G0W0@r2SCAN gives NbSbO4 (P21/c) a calculated excess of the least direct gap over the band gap by G0W0, before the exciton of 0.04 eV.

G0W0@r2SCAN predicts that tetragonal NbBaRbO4 (P4/nmm) has a calculated excess of the least direct gap over the band gap by G0W0, before the exciton of 0.23 eV.

G0W0@r2SCAN predicts that CsBC2O6 (I-42d) has a calculated excess of the least direct gap over the band gap by G0W0, before the exciton of 0.00 eV.

G0W0@r2SCAN predicts that monoclinic PdZnBa2O4 (C2/c) has a calculated excess of the least direct gap over the band gap by G0W0, before the exciton of 0.07 eV.